optB88-vdW//r2SCAN+rVV10 gives the reaction O-[C3H9Si]* + Hf(NMe2)4 → O-Hf(NMe2)3* + [C3H9Si]NMe2 (Hf(NMe2)4 = tetrakis(dimethylamido)hafnium) at a full inhibitor layer of (dimethylamino)trimethylsilane (bound by SiMe3(NMe2) + H* → SiC3H9* + C2H7N; 3.1 per nm²), less one molecule per cell, on monoclinic HfO2(-111) hydroxylated to 2.3 OH/nm² at terminal sites and 2.3 OH/nm² at bridging sites (1.31 nm² surface unit cell) (remark: not checked against measurements; the reference layer relaxed to a lower form) a reaction energy before product desorption, relative to the separated reactants of -0.15 eV and a reaction energy from the separated reactants to the separated products of -1.58 eV.